Computed values

Formula; System; Method; Remark; Work function change upon coating (vacuum level shift, no band bending) [eV]
clean TiO2 anatase (101); ordered monolayer of the thiol C4H10S (R-SH → RS* + H*, R = butyl, H* on a surface anion), grafting density 3.45 molecules/nm², 2 per simulation cell; rev-vdW-DF2; "this kind of calculation missed its lab check; such changes were mostly too negative; protons moved, so the layer isn't quite the equation's product"; -1.17